First-principles data

DFT (r2SCAN) run on a-InGaZnO (In:Ga:Zn = 3:2:1), O atom (bonded to 3 In; 2.78 Å from the defect) at an O vacancy with one H 2.0 Å away (charge -1; as H on metal; the missing O was bonded to 3 In and 1 Ga; the metals nearest to the vacant site are Ga at 1.8 Å, In at 1.8 Å, In at 2.2 Å, In at 2.4 Å and Ga at 3.8 Å) (remark: not checked against measurements; a learned potential made the glass; it may ionize in a larger cell; metals trap two of the electrons, and in HSE06 such forms are almost never as stable as charge +1; without the cell's charged background, about 0.2 eV higher per unit of positive charge; with the core hole its sign may differ) finished: initial-state ΔBE(O 1s) vs. the O mean in the defect-free film = -0.19 eV, initial-state oxygen 1s core-electron binding energy minus that of the same atom without the defect = 0.12 eV
DFT (r2SCAN) run on a-InGaZnO (In:Ga:Zn = 2:1:2), O atom (bonded to 1 In, 1 Ga and 2 Zn; 2.92 Å from the defect) at an O vacancy holding one H (charge -1; as H on metal; the missing O was bonded to 3 In and 1 Zn; nearest metals In at 1.8 Å, In at 2.2 Å, Zn at 2.2 Å, In at 2.3 Å and Zn at 3.7 Å) (remark: not checked against measurements; a learned potential made the glass; it may ionize in a larger cell; metals trap two of the electrons, and in HSE06 such forms are almost never as stable as charge +1; without the cell's charged background, about 0.2 eV higher per unit of positive charge; with the core hole its sign may differ) finished: initial-state ΔBE(O 1s) vs. the O mean in the defect-free film = 0.29 eV, initial-state oxygen 1s core-electron binding energy minus that of the same atom without the defect = -0.14 eV
DFT (r2SCAN) run on Ga-Zn-O in the amorphous phase (Ga:Zn at. ratio 5:1), O atom (bonded to 3 Ga; 3.00 Å from the defect) at an O vacancy (charge 0; the missing O was bonded to 3 Ga; nearest metals Ga at 1.5 Å, Ga at 1.6 Å, Ga at 2.1 Å, Ga at 3.6 Å and Ga at 3.7 Å) (remark: not checked against measurements; a learned potential made the glass; with the core hole its sign may differ) finished: initial-state ΔBE(O 1s) vs. the O mean in the defect-free film = -0.14 eV, initial-state oxygen 1s core-electron binding energy minus that of the same atom without the defect = -0.09 eV
DFT (r2SCAN) run on In-Ga-O in the amorphous phase (In:Ga at. ratio 2:1), O atom (bonded to 3 In; 3.66 Å from the defect) at interstitial H (charge +1; as a hydroxyl; nearest metals In at 2.6 Å, In at 2.8 Å, In at 2.8 Å, Ga at 3.3 Å and In at 3.6 Å) (remark: not checked against measurements; a learned potential made the glass; without the cell's charged background, about 0.2 eV higher per unit of positive charge; with the core hole its sign may differ) finished: initial-state ΔBE(O 1s) vs. the O mean in the defect-free film = 0.39 eV, initial-state oxygen 1s core-electron binding energy minus that of the same atom without the defect = 0.18 eV
DFT (r2SCAN) run on a-InGaZnO (In:Ga:Zn = 3:1:1), O atom (bonded to 2 In and 2 Ga; 3.68 Å from the defect) at interstitial H (charge +1; as a hydroxyl; nearest metals Ga at 2.4 Å, In at 2.6 Å, In at 2.7 Å, Zn at 2.8 Å and In at 3.0 Å) (remark: not checked against measurements; a learned potential made the glass; without the cell's charged background, about 0.2 eV higher per unit of positive charge; with the core hole its sign may differ) finished: initial-state ΔBE(O 1s) vs. the O mean in the defect-free film = -0.35 eV, initial-state oxygen 1s core-electron binding energy minus that of the same atom without the defect = 0.02 eV
DFT (r2SCAN) run on amorphous Ga-Zn oxide (Ga:Zn = 1:1), O atom (bonded to 2 Ga and 1 Zn; to 2 Ga and 2 Zn without the defect; 3.46 Å from the defect) at interstitial H (charge +1; as a hydroxyl; nearest metals Ga at 2.4 Å, Zn at 2.4 Å, Ga at 2.7 Å, Ga at 2.7 Å and Zn at 2.9 Å) (remark: not checked against measurements; a learned potential made the glass; includes a lasting rearrangement of the glass; without the cell's charged background, about 0.2 eV higher per unit of positive charge; with the core hole its sign may differ) finished: initial-state ΔBE(O 1s) vs. the O mean in the defect-free film = -0.01 eV, initial-state oxygen 1s core-electron binding energy minus that of the same atom without the defect = 0.37 eV
DFT (r2SCAN) run on a-InGaZnO (In:Ga:Zn = 2:3:1), O atom (bonded to 1 In and 2 Ga; to 2 In and 2 Ga without the defect; 3.85 Å from the defect) at an O vacancy (charge +2; the missing O was bonded to 2 In and 1 Ga; nearest metals In at 2.1 Å, In at 2.4 Å, Ga at 2.8 Å, Ga at 3.1 Å and Zn at 3.3 Å) (remark: not checked against measurements; a learned potential made the glass; includes a lasting rearrangement of the glass; without the cell's charged background, about 0.2 eV higher per unit of positive charge; with the core hole its sign may differ) finished: initial-state ΔBE(O 1s) vs. the O mean in the defect-free film = 0.07 eV, initial-state oxygen 1s core-electron binding energy minus that of the same atom without the defect = 0.05 eV
DFT (r2SCAN) run on a-InGaZnO (In:Ga:Zn = 2:1:1), O atom (bonded to 2 In and 1 Ga; to 3 In and 1 Ga without the defect; 2.50 Å from the defect) at an O vacancy holding one H (charge -1; as H on metal; the missing O was bonded to 3 In and 1 Zn; nearest metals Zn at 1.7 Å, In at 1.9 Å, In at 2.0 Å, In at 2.4 Å and Ga at 3.7 Å) (remark: not checked against measurements; a learned potential made the glass; it may ionize in a larger cell; metals trap two of the electrons, and in HSE06 such forms are almost never as stable as charge +1; without the cell's charged background, about 0.2 eV higher per unit of positive charge; with the core hole its sign may differ) finished: initial-state ΔBE(O 1s) vs. the O mean in the defect-free film = 0.31 eV, initial-state oxygen 1s core-electron binding energy minus that of the same atom without the defect = -0.19 eV
DFT (r2SCAN) run on a-InGaZnO (In:Ga:Zn = 2:1:3), O atom (bonded to 1 In and 2 Zn; 3.39 Å from the defect) at interstitial H (charge +1; as a hydroxyl; nearest metals Ga at 2.2 Å, Zn at 2.4 Å, Zn at 2.6 Å, Ga at 2.9 Å and In at 2.9 Å) (remark: not checked against measurements; a learned potential made the glass; without the cell's charged background, about 0.2 eV higher per unit of positive charge; with the core hole its sign may differ) finished: initial-state ΔBE(O 1s) vs. the O mean in the defect-free film = -0.62 eV, initial-state oxygen 1s core-electron binding energy minus that of the same atom without the defect = 0.05 eV
DFT (r2SCAN) run on amorphous In-Zn oxide (In:Zn = 5:1), O atom (bonded to 3 In; 4.00 Å from the defect) at an O vacancy holding two H (charge +2; as one H on metal and a hydroxyl; the missing O was bonded to 3 In; nearest metals In at 2.0 Å, In at 2.3 Å, In at 2.7 Å, Zn at 2.8 Å and In at 3.5 Å) (remark: not checked against measurements; a learned potential made the glass; without the cell's charged background, about 0.2 eV higher per unit of positive charge; with the core hole its sign may differ) finished: initial-state ΔBE(O 1s) vs. the O mean in the defect-free film = 0.31 eV, initial-state oxygen 1s core-electron binding energy minus that of the same atom without the defect = 0.25 eV
DFT (r2SCAN) run on a-InGaZnO (In:Ga:Zn = 1:3:2), O atom (bonded to 1 In and 2 Ga; 1.56 Å from the defect) at interstitial H (charge +1; as a hydroxyl; nearest metals Ga at 2.3 Å, Zn at 2.4 Å, Zn at 2.4 Å, Ga at 2.7 Å and Zn at 2.7 Å) (remark: not checked against measurements; a learned potential made the glass; without the cell's charged background, about 0.2 eV higher per unit of positive charge; with the core hole its sign may differ) finished: initial-state ΔBE(O 1s) vs. the O mean in the defect-free film = 0.16 eV, initial-state oxygen 1s core-electron binding energy minus that of the same atom without the defect = 0.49 eV
DFT (r2SCAN) run on amorphous Ga-Zn oxide (Ga:Zn = 1:2), O atom (bonded to 4 Zn; 3.18 Å from the defect) at interstitial H (charge +1; as a hydroxyl; nearest metals Zn at 2.3 Å, Zn at 2.4 Å, Ga at 2.5 Å, Zn at 2.5 Å and Zn at 2.5 Å) (remark: not checked against measurements; a learned potential made the glass; without the cell's charged background, about 0.2 eV higher per unit of positive charge; with the core hole its sign may differ) finished: initial-state ΔBE(O 1s) vs. the O mean in the defect-free film = 0.22 eV, initial-state oxygen 1s core-electron binding energy minus that of the same atom without the defect = 0.21 eV
DFT (r2SCAN) run on amorphous In-Ga oxide (In:Ga = 1:1), O atom (bonded to 3 Ga; 2.45 Å from the defect) at an O vacancy with one H 2.1 Å away (charge -1; as H on metal; the missing O was bonded to 1 In and 2 Ga; the metals nearest to the vacant site are Ga at 1.4 Å, In at 1.7 Å, Ga at 2.5 Å, Ga at 3.4 Å and Ga at 3.4 Å) (remark: not checked against measurements; a learned potential made the glass; the structure isn't a minimum in HSE06; metals trap two of the electrons, and in HSE06 such forms are almost never as stable as charge +1; without the cell's charged background, about 0.2 eV higher per unit of positive charge; with the core hole its sign may differ) finished: initial-state ΔBE(O 1s) vs. the O mean in the defect-free film = -0.08 eV, initial-state oxygen 1s core-electron binding energy minus that of the same atom without the defect = -0.10 eV
DFT (r2SCAN) run on amorphous In-Ga-Zn oxide (In:Ga:Zn = 5:1:6), O atom (bonded to 2 In and 2 Zn; 2.98 Å from the defect) at an O vacancy holding one H (charge +1; as H on metal; the missing O was bonded to 1 In and 2 Zn; nearest metals Zn at 1.9 Å, Zn at 2.0 Å, In at 2.3 Å, Zn at 2.8 Å and Zn at 3.1 Å) (remark: not checked against measurements; a learned potential made the glass; includes a lasting rearrangement of the glass; without the cell's charged background, about 0.2 eV higher per unit of positive charge; with the core hole its sign may differ) finished: initial-state ΔBE(O 1s) vs. the O mean in the defect-free film = 0.16 eV, initial-state oxygen 1s core-electron binding energy minus that of the same atom without the defect = 0.12 eV
DFT (r2SCAN) run on In-Ga-O in the amorphous phase (In:Ga at. ratio 1:2), O atom (neighbours Ga at 1.87 Å (which has 4 O), In at 2.06 Å (7 O), In at 2.18 Å (6 O); 3.84 Å from the defect) at an O vacancy (charge 0; the missing O was bonded to 1 In and 2 Ga; nearest metals Ga at 1.5 Å, In at 1.5 Å, Ga at 2.5 Å, Ga at 3.3 Å and In at 3.4 Å) (remark: not checked against measurements; a learned potential made the glass; with the core hole its sign may differ) finished: initial-state ΔBE(O 1s) vs. the O mean in the defect-free film = 0.32 eV, initial-state oxygen 1s core-electron binding energy minus that of the same atom without the defect = -0.32 eV
DFT (r2SCAN) run on amorphous In-Ga-Zn oxide (In:Ga:Zn = 1:1:2), O atom (bonded to 3 In and 1 Zn; 3.55 Å from the defect) at an O vacancy with one H 3.7 Å away (charge -1; as H on metal; the missing O was bonded to 2 Ga and 1 Zn; the metals nearest to the vacant site are Zn at 1.4 Å, In at 1.9 Å, Zn at 2.3 Å, Ga at 3.0 Å and Zn at 3.3 Å) (remark: not checked against measurements; a learned potential made the glass; metals trap two of the electrons, and in HSE06 such forms are almost never as stable as charge +1; without the cell's charged background, about 0.2 eV higher per unit of positive charge; with the core hole its sign may differ) finished: initial-state ΔBE(O 1s) vs. the O mean in the defect-free film = -0.32 eV, initial-state oxygen 1s core-electron binding energy minus that of the same atom without the defect = -0.36 eV
DFT (r2SCAN) run on amorphous In-Ga-Zn oxide (In:Ga:Zn = 1:3:6), O atom (bonded to 2 Ga and 1 Zn; 3.04 Å from the defect) at an O vacancy (charge 0; the missing O was bonded to 1 Ga and 3 Zn; nearest metals Ga at 1.6 Å, Zn at 1.6 Å, Zn at 2.1 Å, Zn at 2.4 Å and Ga at 3.4 Å) (remark: not checked against measurements; a learned potential made the glass; with the core hole its sign may differ) finished: initial-state ΔBE(O 1s) vs. the O mean in the defect-free film = 0.21 eV, initial-state oxygen 1s core-electron binding energy minus that of the same atom without the defect = -0.24 eV
DFT (r2SCAN) run on InGaZnO4 (amorphous, low density, 5.53 g/cm³), O atom (bonded to 1 In, 1 Ga and 1 Zn; to 1 In, 1 Ga and 2 Zn without the defect; 3.26 Å from the defect) at an O vacancy (charge +2; the missing O was bonded to 1 In, 1 Ga and 2 Zn; nearest metals Zn at 1.5 Å, Ga at 2.3 Å, In at 2.4 Å, Ga at 3.2 Å and Zn at 3.3 Å) (remark: not checked against measurements; a learned potential made the glass; without the cell's charged background, about 0.2 eV higher per unit of positive charge; with the core hole its sign may differ) finished: initial-state ΔBE(O 1s) vs. the O mean in the defect-free film = -0.03 eV, initial-state oxygen 1s core-electron binding energy minus that of the same atom without the defect = -0.22 eV
DFT (r2SCAN) run on a-InGaZnO (In:Ga:Zn = 1:1:4), O atom (bonded to 1 Ga and 3 Zn; 2.92 Å from the defect) at an O vacancy with one H 3.4 Å away (charge -1; as H on metal; the missing O was bonded to 1 Ga and 2 Zn; the metals nearest to the vacant site are Zn at 1.6 Å, Zn at 1.7 Å, Zn at 2.1 Å, Zn at 2.2 Å and Zn at 3.3 Å) (remark: not checked against measurements; a learned potential made the glass; it may ionize in a larger cell; metals trap two of the electrons, and in HSE06 such forms are almost never as stable as charge +1; includes a lasting rearrangement of the glass; without the cell's charged background, about 0.2 eV higher per unit of positive charge; with the core hole its sign may differ) finished: initial-state ΔBE(O 1s) vs. the O mean in the defect-free film = 0.31 eV, initial-state oxygen 1s core-electron binding energy minus that of the same atom without the defect = 0.04 eV
DFT (r2SCAN) run on a-In2O3, O atom (bonded to 4 In; 3.13 Å from the defect) at interstitial H (charge +1; as a hydroxyl; nearest metals In at 2.6 Å, In at 2.7 Å, In at 2.8 Å, In at 2.9 Å and In at 2.9 Å) (remark: not checked against measurements; a learned potential made the glass; without the cell's charged background, about 0.2 eV higher per unit of positive charge; with the core hole its sign may differ) finished: initial-state ΔBE(O 1s) vs. the O mean in the defect-free film = 0.27 eV, initial-state oxygen 1s core-electron binding energy minus that of the same atom without the defect = 0.14 eV
DFT (r2SCAN) run on a-InGaZnO (In:Ga:Zn = 1:4:1), O atom (bonded to 1 In, 2 Ga and 1 Zn; 3.08 Å from the defect) at an O vacancy (charge 0; the missing O was bonded to 1 In and 3 Ga; nearest metals Ga at 1.5 Å, Ga at 2.0 Å, Ga at 2.4 Å, In at 2.5 Å and Ga at 3.2 Å) (remark: not checked against measurements; a learned potential made the glass; with the core hole its sign may differ) finished: initial-state ΔBE(O 1s) vs. the O mean in the defect-free film = -0.21 eV, initial-state oxygen 1s core-electron binding energy minus that of the same atom without the defect = -0.32 eV
DFT (r2SCAN) run on amorphous In-Zn oxide (In:Zn = 2:1), O atom (bonded to 2 In and 2 Zn; 3.47 Å from the defect) at interstitial H (charge -1; as a hydroxyl; nearest metals In at 2.2 Å, In at 2.5 Å, Zn at 2.5 Å, In at 2.9 Å and Zn at 3.2 Å) (remark: not checked against measurements; a learned potential made the glass; it may ionize in a larger cell; metals trap two of the electrons, and in HSE06 such forms are almost never as stable as charge +1; without the cell's charged background, about 0.2 eV higher per unit of positive charge; with the core hole its sign may differ) finished: initial-state ΔBE(O 1s) vs. the O mean in the defect-free film = -0.18 eV, initial-state oxygen 1s core-electron binding energy minus that of the same atom without the defect = -0.05 eV
DFT (r2SCAN) run on In-Zn-O in the amorphous phase (In:Zn at. ratio 1:2), O atom (bonded to 1 In and 3 Zn; 3.84 Å from the defect) at an O vacancy (charge +2; the missing O was bonded to 1 In and 3 Zn; nearest metals Zn at 2.3 Å, In at 2.4 Å, Zn at 2.8 Å, Zn at 2.9 Å and Zn at 3.0 Å) (remark: not checked against measurements; a learned potential made the glass; without the cell's charged background, about 0.2 eV higher per unit of positive charge; with the core hole its sign may differ) finished: initial-state ΔBE(O 1s) vs. the O mean in the defect-free film = 0.35 eV, initial-state oxygen 1s core-electron binding energy minus that of the same atom without the defect = -0.15 eV
DFT (r2SCAN) run on amorphous In-Ga-Zn oxide (In:Ga:Zn = 5:1:3), O atom (bonded to 1 In and 3 Zn; 2.78 Å from the defect) at interstitial H (charge +1; as a hydroxyl; nearest metals Zn at 2.4 Å, Zn at 2.5 Å, Zn at 2.5 Å, In at 2.6 Å and In at 2.7 Å) (remark: not checked against measurements; a learned potential made the glass; the structure isn't a minimum in HSE06; includes a lasting rearrangement of the glass; without the cell's charged background, about 0.2 eV higher per unit of positive charge; with the core hole its sign may differ) finished: initial-state ΔBE(O 1s) vs. the O mean in the defect-free film = 0.25 eV, initial-state oxygen 1s core-electron binding energy minus that of the same atom without the defect = 0.41 eV
DFT (r2SCAN) run on a-InGaZnO (In:Ga:Zn = 1:2:1), O atom (bonded to 3 Ga; 3.58 Å from the defect) at an O vacancy (charge +2; the missing O was bonded to 1 In, 1 Ga and 1 Zn; nearest metals Zn at 2.5 Å, In at 2.8 Å, Ga at 2.9 Å, Ga at 3.2 Å and Zn at 3.3 Å) (remark: not checked against measurements; a learned potential made the glass; without the cell's charged background, about 0.2 eV higher per unit of positive charge; with the core hole its sign may differ) finished: initial-state ΔBE(O 1s) vs. the O mean in the defect-free film = 0.30 eV, initial-state oxygen 1s core-electron binding energy minus that of the same atom without the defect = -0.13 eV
DFT (r2SCAN) run on In-Zn-O in the amorphous phase (In:Zn at. ratio 1:1), O atom (bonded to 2 In and 2 Zn; 3.37 Å from the defect) at an O vacancy (charge +2; the missing O was bonded to 1 In and 2 Zn; nearest metals Zn at 2.0 Å, In at 2.1 Å, Zn at 2.4 Å, Zn at 3.4 Å and Zn at 3.4 Å) (remark: not checked against measurements; a learned potential made the glass; includes a lasting rearrangement of the glass; without the cell's charged background, about 0.2 eV higher per unit of positive charge; with the core hole its sign may differ) finished: initial-state ΔBE(O 1s) vs. the O mean in the defect-free film = 0.35 eV, initial-state oxygen 1s core-electron binding energy minus that of the same atom without the defect = 0.22 eV
DFT (r2SCAN) run on a-InGaZnO (In:Ga:Zn = 10:1:1), O atom (bonded to 4 In and 1 Zn; 3.94 Å from the defect) at interstitial H (charge -1; as a hydroxyl; nearest metals In at 2.4 Å, In at 2.7 Å, In at 2.8 Å, Ga at 2.9 Å and In at 3.4 Å) (remark: not checked against measurements; a learned potential made the glass; the structure isn't a minimum in HSE06; it may ionize in a larger cell; metals trap two of the electrons, and in HSE06 such forms are almost never as stable as charge +1; includes a lasting rearrangement of the glass; without the cell's charged background, about 0.2 eV higher per unit of positive charge; with the core hole its sign may differ) finished: initial-state ΔBE(O 1s) vs. the O mean in the defect-free film = 0.40 eV, initial-state oxygen 1s core-electron binding energy minus that of the same atom without the defect = 0.22 eV
DFT (r2SCAN) run on amorphous Ga-Zn oxide (Ga:Zn = 2:1), O atom (bonded to 2 Ga and 2 Zn; to 2 Ga and 1 Zn without the defect; 3.05 Å from the defect) at interstitial H (charge -1; as a hydroxyl; nearest metals Ga at 2.5 Å, Ga at 2.5 Å, Ga at 2.6 Å, Ga at 3.0 Å and Ga at 3.1 Å) (remark: not checked against measurements; a learned potential made the glass; metals trap two of the electrons; includes a lasting rearrangement of the glass; without the cell's charged background, about 0.2 eV higher per unit of positive charge; with the core hole its sign may differ) finished: initial-state ΔBE(O 1s) vs. the O mean in the defect-free film = -0.69 eV, initial-state oxygen 1s core-electron binding energy minus that of the same atom without the defect = -0.49 eV
DFT (r2SCAN) run on In-Zn-O in the amorphous phase (In:Zn at. ratio 1:3), O atom (bonded to 2 In and 2 Zn; 3.63 Å from the defect) at an O vacancy holding one H (charge +1; as H on metal; the missing O was bonded to 3 In and 1 Zn; nearest metals In at 2.0 Å, In at 2.3 Å, Zn at 2.6 Å, In at 2.7 Å and In at 3.6 Å) (remark: not checked against measurements; a learned potential made the glass; without the cell's charged background, about 0.2 eV higher per unit of positive charge; with the core hole its sign may differ) finished: initial-state ΔBE(O 1s) vs. the O mean in the defect-free film = 0.29 eV, initial-state oxygen 1s core-electron binding energy minus that of the same atom without the defect = 0.11 eV
DFT (r2SCAN) run on amorphous Ga-Zn oxide (Ga:Zn = 1:5), O atom (bonded to 1 Ga and 3 Zn; 2.49 Å from the defect) at interstitial H (charge -1; as H on metal; nearest metals Zn at 1.6 Å, Zn at 1.7 Å, Zn at 2.7 Å, Zn at 2.9 Å and Zn at 3.0 Å) (remark: not checked against measurements; a learned potential made the glass; usually not the lowest form at this charge; includes a lasting rearrangement of the glass; without the cell's charged background, about 0.2 eV higher per unit of positive charge; with the core hole its sign may differ) finished: initial-state ΔBE(O 1s) vs. the O mean in the defect-free film = 0.12 eV, initial-state oxygen 1s core-electron binding energy minus that of the same atom without the defect = -0.16 eV
DFT (r2SCAN) run on a-Ga2O3, O atom (bonded to 3 Ga; 2.90 Å from the defect) at interstitial H (charge +1; as a hydroxyl; nearest metals Ga at 2.4 Å, Ga at 2.4 Å, Ga at 2.8 Å, Ga at 3.0 Å and Ga at 3.3 Å) (remark: not checked against measurements; a learned potential made the glass; without the cell's charged background, about 0.2 eV higher per unit of positive charge; with the core hole its sign may differ) finished: initial-state ΔBE(O 1s) vs. the O mean in the defect-free film = 0.22 eV, initial-state oxygen 1s core-electron binding energy minus that of the same atom without the defect = 0.10 eV
DFT (r2SCAN) run on amorphous In-Ga-Zn oxide (In:Ga:Zn = 4:1:1), O atom (neighbours Zn at 1.97 Å (which has 5 O), Ga at 1.97 Å (4 O), In at 2.19 Å (3 O), In at 2.22 Å (6 O); 3.6 Å from the defect) at an O vacancy (charge 0; the missing O was bonded to 3 In; nearest metals In at 1.5 Å, In at 2.3 Å, In at 2.8 Å, In at 3.8 Å and In at 3.9 Å) (remark: not checked against measurements; a learned potential made the glass; includes a lasting rearrangement of the glass; with the core hole its sign may differ) finished: initial-state ΔBE(O 1s) vs. the O mean in the defect-free film = 0.00 eV, initial-state oxygen 1s core-electron binding energy minus that of the same atom without the defect = 0.56 eV